With optB86b-vdW on r2SCAN geometries, we obtain for Mg at an interstitial site (Mg$_{\mathrm{i}}$) in CoSi$_2$ (Fm$\bar{3}$m) (remark: not checked against measurements) a heat of solution of Mg from bulk magnesium of 1.37 eV.

With PBEsol on r2SCAN geometries, we obtain for Ti at an interstitial site (Ti$_{\mathrm{i}}$) in TaC (Fm$\bar{3}$m) (remark: not checked against measurements) a heat of solution of Ti from bulk titanium of 9.00 eV.